DFT (r2SCAN) run on CsRb2 in P6_3/mmc, hexagonal finished: phonon-limited resistivity at 300 K along the best direction in r2SCAN = 7.49 μΩ cm, ratio of the highest to the lowest resistivity by direction in r2SCAN = 1.32, phonon-limited resistivity at 77 K by Ziman's formula in r2SCAN = 2.04 μΩ cm, rise of the phonon-limited resistivity with temperature at 300 K in r2SCAN = 0.33 % per K, Drude lifetime of the electrons at 300 K in r2SCAN = 51.5 fs, plasma energy in r2SCAN = 3.42 eV
DFT (r2SCAN) run on CaNiAl4 in Cmcm, orthorhombic finished: phonon-limited resistivity at 300 K along the best direction in r2SCAN = 8.11 μΩ cm, ratio of the highest to the lowest resistivity by direction in r2SCAN = 2.77, phonon-limited resistivity at 77 K by Ziman's formula = 1.66 μΩ cm, rise of the phonon-limited resistivity with temperature at 300 K in r2SCAN = 0.378 % per K, Drude lifetime of the electrons at 300 K in r2SCAN = 13.9 fs, plasma energy in r2SCAN = 5.25 eV
DFT (r2SCAN) run on HfZnAl2 in P4/mmm, tetragonal finished: phonon-limited resistivity at 300 K along the best direction in r2SCAN = 5.65 μΩ cm, ratio of the highest to the lowest resistivity by direction in r2SCAN = 1.19, phonon-limited resistivity at 77 K by Ziman's formula in r2SCAN = 0.78 μΩ cm, rise of the phonon-limited resistivity with temperature at 300 K in r2SCAN = 0.383 % per K, Drude lifetime of the electrons at 300 K in r2SCAN = 22.2 fs, plasma energy in r2SCAN = 5.89 eV
DFT (r2SCAN) run on Li2PdAu2 in R-3m, rhombohedral finished: phonon-limited resistivity at 300 K along the best direction in r2SCAN = 2.61 μΩ cm, ratio of the highest to the lowest resistivity by direction in r2SCAN = 11.34, phonon-limited resistivity at 77 K by Ziman's formula in r2SCAN = 0.76 μΩ cm, rise of the phonon-limited resistivity with temperature at 300 K in r2SCAN = 0.354 % per K, Drude lifetime of the electrons at 300 K in r2SCAN = 25.5 fs, plasma energy in r2SCAN = 7.15 eV
DFT (r2SCAN) run on La4PSe3 in I4/mmm, tetragonal finished: phonon-limited resistivity at 300 K along the best direction in r2SCAN = 18.36 μΩ cm
DFT (r2SCAN) run on LiAu3 in P6_3/mmc, hexagonal finished: phonon-limited resistivity at 300 K along the best direction in r2SCAN = 3.59 μΩ cm, ratio of the highest to the lowest resistivity by direction in r2SCAN = 1.97, phonon-limited resistivity at 77 K by Ziman's formula in r2SCAN = 1.08 μΩ cm, rise of the phonon-limited resistivity with temperature at 300 K in r2SCAN = 0.35 % per K, Drude lifetime of the electrons at 300 K in r2SCAN = 21.5 fs, plasma energy in r2SCAN = 6.52 eV
DFT (r2SCAN) run on LaNiBN in P4/nmm, tetragonal finished: phonon-limited resistivity at 300 K along the best direction in r2SCAN = 29.42 μΩ cm
DFT (r2SCAN) run on Zr2Al3 in Fdd2, orthorhombic finished: phonon-limited resistivity at 300 K along the best direction in r2SCAN = 24.23 μΩ cm, ratio of the highest to the lowest resistivity by direction in r2SCAN = 2.42, phonon-limited resistivity at 77 K by Ziman's formula in r2SCAN = 4.81 μΩ cm, rise of the phonon-limited resistivity with temperature at 300 K = 0.378 % per K, Drude lifetime of the electrons at 300 K in r2SCAN = 13.5 fs, plasma energy in r2SCAN = 3.18 eV
DFT (r2SCAN) run on cubic Laves phase CaPt2 finished: phonon-limited resistivity at 300 K along the best direction in r2SCAN = 24.82 μΩ cm, ratio of the highest to the lowest resistivity by direction in r2SCAN = 1, phonon-limited resistivity at 77 K by Ziman's formula in r2SCAN = 5.05 μΩ cm, rise of the phonon-limited resistivity with temperature at 300 K in r2SCAN = 0.35 % per K, Drude lifetime of the electrons at 300 K in r2SCAN = 8.1 fs, plasma energy in r2SCAN = 4.92 eV
DFT (r2SCAN) run on YbRu2P2 in I4/mmm, tetragonal finished: phonon-limited resistivity at 300 K along the best direction in r2SCAN = 8.26 μΩ cm, ratio of the highest to the lowest resistivity by direction in r2SCAN = 1.67, phonon-limited resistivity at 77 K by Ziman's formula in r2SCAN = 1.36 μΩ cm, rise of the phonon-limited resistivity with temperature at 300 K in r2SCAN = 0.39 % per K, Drude lifetime of the electrons at 300 K = 31.4 fs, plasma energy in r2SCAN = 3.71 eV
DFT (r2SCAN) run on La4SiTe3 in I4/mmm, tetragonal finished: phonon-limited resistivity at 300 K along the best direction in r2SCAN = 26.60 μΩ cm
DFT (r2SCAN) run on YbPdH3 in Pm-3m, cubic finished: phonon-limited resistivity at 300 K along the best direction in r2SCAN = 8.50 μΩ cm, ratio of the highest to the lowest resistivity by direction in r2SCAN = 1, phonon-limited resistivity at 77 K by Ziman's formula = 0.54 μΩ cm, rise of the phonon-limited resistivity with temperature at 300 K in r2SCAN = 0.65 % per K, Drude lifetime of the electrons at 300 K in r2SCAN = 29.5 fs, plasma energy in r2SCAN = 4.42 eV
DFT (r2SCAN) run on SrPtBe in P2_13, cubic finished: phonon-limited resistivity at 300 K along the best direction in r2SCAN = 90.23 μΩ cm, ratio of the highest to the lowest resistivity by direction in r2SCAN = 1, phonon-limited resistivity at 77 K by Ziman's formula in r2SCAN = 17.12 μΩ cm, rise of the phonon-limited resistivity with temperature at 300 K = 0.37 % per K, Drude lifetime of the electrons at 300 K in r2SCAN = 6.8 fs, plasma energy in r2SCAN = 2.82 eV
DFT (r2SCAN) run on ScTe in P63/mmc finished: phonon-limited resistivity at 300 K along the best direction in r2SCAN = 68.46 μΩ cm
DFT (r2SCAN) run on LiNi2Si in Fm-3m, cubic finished: phonon-limited resistivity at 300 K along the best direction in r2SCAN = 6.36 μΩ cm, ratio of the highest to the lowest resistivity by direction in r2SCAN = 1, phonon-limited resistivity at 77 K by Ziman's formula = 0.81 μΩ cm, rise of the phonon-limited resistivity with temperature at 300 K in r2SCAN = 0.385 % per K, Drude lifetime of the electrons at 300 K in r2SCAN = 15.8 fs, plasma energy in r2SCAN = 6.98 eV
DFT (r2SCAN) run on scandium monosulfide (ScS) in P6_3/mmc, hexagonal finished: phonon-limited resistivity at 300 K along the best direction in r2SCAN = 37.23 μΩ cm, ratio of the highest to the lowest resistivity by direction in r2SCAN = 2.86, phonon-limited resistivity at 77 K by Ziman's formula in r2SCAN = 5.16 μΩ cm, rise of the phonon-limited resistivity with temperature at 300 K in r2SCAN = 0.386 % per K, Drude lifetime of the electrons at 300 K in r2SCAN = 13.2 fs, plasma energy in r2SCAN = 2.80 eV
DFT (r2SCAN) run on Zr2CN in R-3m, rhombohedral finished: phonon-limited resistivity at 300 K along the best direction in r2SCAN = 12.58 μΩ cm, ratio of the highest to the lowest resistivity by direction in r2SCAN = 1.04, phonon-limited resistivity at 77 K by Ziman's formula = 0.80 μΩ cm, rise of the phonon-limited resistivity with temperature at 300 K in r2SCAN = 0.48 % per K, Drude lifetime of the electrons at 300 K in r2SCAN = 8.9 fs, plasma energy in r2SCAN = 6.55 eV
DFT (r2SCAN) run on Pd5TlSe in P4/mmm, tetragonal finished: phonon-limited resistivity at 300 K along the best direction in r2SCAN = 25.04 μΩ cm
DFT (r2SCAN) run on PrPd5Zn2 in I4/mmm, tetragonal finished: phonon-limited resistivity at 300 K along the best direction in r2SCAN = 16.37 μΩ cm, ratio of the highest to the lowest resistivity by direction in r2SCAN = 1.1, phonon-limited resistivity at 77 K by Ziman's formula in r2SCAN = 3.30 μΩ cm, rise of the phonon-limited resistivity with temperature at 300 K in r2SCAN = 0.35 % per K, Drude lifetime of the electrons at 300 K in r2SCAN = 21.1 fs, plasma energy in r2SCAN = 3.65 eV
DFT (r2SCAN) run on PdBi2 in Fm-3m, cubic finished: phonon-limited resistivity at 300 K along the best direction in r2SCAN = 11.47 μΩ cm, ratio of the highest to the lowest resistivity by direction in r2SCAN = 1, phonon-limited resistivity at 77 K by Ziman's formula in r2SCAN = 2.51 μΩ cm, rise of the phonon-limited resistivity with temperature at 300 K in r2SCAN = 0.34 % per K, Drude lifetime of the electrons at 300 K = 12.7 fs, plasma energy in r2SCAN = 5.80 eV
DFT (r2SCAN) run on MgIr4Al3 in P4/mmm, tetragonal finished: phonon-limited resistivity at 300 K along the best direction in r2SCAN = 1.57 μΩ cm, ratio of the highest to the lowest resistivity by direction in r2SCAN = 1.06, phonon-limited resistivity at 77 K by Ziman's formula in r2SCAN = 0.22 μΩ cm, rise of the phonon-limited resistivity with temperature at 300 K in r2SCAN = 0.39 % per K, Drude lifetime of the electrons at 300 K in r2SCAN = 84.7 fs, plasma energy in r2SCAN = 5.96 eV
DFT (r2SCAN) run on Ba2NiRhN2 in Pmmm, orthorhombic finished: phonon-limited resistivity at 300 K along the best direction in r2SCAN = 5.75 μΩ cm, ratio of the highest to the lowest resistivity by direction in r2SCAN = 40.97, phonon-limited resistivity at 77 K by Ziman's formula in r2SCAN = 1.86 μΩ cm, rise of the phonon-limited resistivity with temperature at 300 K in r2SCAN = 0.388 % per K, Drude lifetime of the electrons at 300 K in r2SCAN = 28.7 fs, plasma energy in r2SCAN = 4.10 eV
DFT (r2SCAN) run on BaPtC3 in R-3m, rhombohedral finished: phonon-limited resistivity at 300 K along the best direction in r2SCAN = 4.34 μΩ cm
DFT (r2SCAN) run on γ-TiH in P42/mmc finished: phonon-limited resistivity at 300 K along the best direction in r2SCAN = 16.59 μΩ cm
DFT (r2SCAN) run on ScTiCN in R3m, rhombohedral finished: phonon-limited resistivity at 300 K along the best direction in r2SCAN = 40.10 μΩ cm, ratio of the highest to the lowest resistivity by direction in r2SCAN = 1.1, phonon-limited resistivity at 77 K by Ziman's formula in r2SCAN = 3.04 μΩ cm, rise of the phonon-limited resistivity with temperature at 300 K = 0.46 % per K, Drude lifetime of the electrons at 300 K in r2SCAN = 16.7 fs, plasma energy in r2SCAN = 2.62 eV
DFT (r2SCAN) run on Pd2CuIn in I4/mmm finished: phonon-limited resistivity at 300 K along the best direction in r2SCAN = 2.47 μΩ cm, ratio of the highest to the lowest resistivity by direction in r2SCAN = 1.85, phonon-limited resistivity at 77 K by Ziman's formula in r2SCAN = 0.67 μΩ cm, rise of the phonon-limited resistivity with temperature at 300 K in r2SCAN = 0.35 % per K, Drude lifetime of the electrons at 300 K = 27.5 fs, plasma energy in r2SCAN = 7.06 eV
DFT (r2SCAN) run on SrZn2Al2 in I4/mmm, tetragonal finished: phonon-limited resistivity at 300 K along the best direction in r2SCAN = 9.65 μΩ cm, ratio of the highest to the lowest resistivity by direction in r2SCAN = 1.3, phonon-limited resistivity at 77 K by Ziman's formula in r2SCAN = 1.48 μΩ cm, rise of the phonon-limited resistivity with temperature at 300 K in r2SCAN = 0.37 % per K, Drude lifetime of the electrons at 300 K = 12.9 fs, plasma energy in r2SCAN = 6.02 eV
DFT (r2SCAN) run on SrNiSn3 in I4mm finished: phonon-limited resistivity at 300 K along the best direction in r2SCAN = 19.78 μΩ cm, ratio of the highest to the lowest resistivity by direction in r2SCAN = 1.31, phonon-limited resistivity at 77 K by Ziman's formula = 4.20 μΩ cm, rise of the phonon-limited resistivity with temperature at 300 K in r2SCAN = 0.35 % per K, Drude lifetime of the electrons at 300 K in r2SCAN = 12.6 fs, plasma energy in r2SCAN = 4.26 eV
DFT (r2SCAN) run on β-PdCu finished: phonon-limited resistivity at 300 K along the best direction in r2SCAN = 3.71 μΩ cm, ratio of the highest to the lowest resistivity by direction in r2SCAN = 1, phonon-limited resistivity at 77 K by Ziman's formula in r2SCAN = 0.62 μΩ cm, rise of the phonon-limited resistivity with temperature at 300 K in r2SCAN = 0.358 % per K, Drude lifetime of the electrons at 300 K in r2SCAN = 36.7 fs, plasma energy in r2SCAN = 5.99 eV
DFT (r2SCAN) run on dibarium nitride (Ba2N) in R-3m, rhombohedral finished: phonon-limited resistivity at 300 K along the best direction in r2SCAN = 48.94 μΩ cm, ratio of the highest to the lowest resistivity by direction in r2SCAN = 21.76, phonon-limited resistivity at 77 K by Ziman's formula in r2SCAN = 11.11 μΩ cm, rise of the phonon-limited resistivity with temperature at 300 K in r2SCAN = 0.37 % per K, Drude lifetime of the electrons at 300 K = 15.1 fs, plasma energy in r2SCAN = 2.13 eV
DFT (r2SCAN) run on ZrNi2Pt in Cmcm, orthorhombic finished: phonon-limited resistivity at 300 K along the best direction in r2SCAN = 17.79 μΩ cm, ratio of the highest to the lowest resistivity by direction in r2SCAN = 1.61, phonon-limited resistivity at 77 K by Ziman's formula in r2SCAN = 3.29 μΩ cm, rise of the phonon-limited resistivity with temperature at 300 K in r2SCAN = 0.366 % per K, Drude lifetime of the electrons at 300 K in r2SCAN = 36.3 fs, plasma energy in r2SCAN = 2.45 eV
DFT (r2SCAN) run on D019 yttrium trialuminide finished: phonon-limited resistivity at 300 K along the best direction in r2SCAN = 9.52 μΩ cm, ratio of the highest to the lowest resistivity by direction in r2SCAN = 2.44, phonon-limited resistivity at 77 K by Ziman's formula in r2SCAN = 1.76 μΩ cm, rise of the phonon-limited resistivity with temperature at 300 K in r2SCAN = 0.39 % per K, Drude lifetime of the electrons at 300 K in r2SCAN = 15.7 fs, plasma energy in r2SCAN = 4.45 eV